Calculated properties

When the reaction H2Se(g) → SeH* + H* (dissociative adsorption) at the two atoms of one dimer (bare Ge and bare Ge) on otherwise H-covered Ge(001)-2×1 (2.56 nm² cell) is calculated with r²SCAN+rVV10, the d(Se–Ge) at the TS (bond formed) is 2.61 angstrom, the d(H–Ge) at the TS (bond formed) is 2.17 angstrom, the TS bond length of the Se–H bond that is cleaved is 1.60 angstrom and the lower bound on the TS imaginary frequency is 141 cm^-1.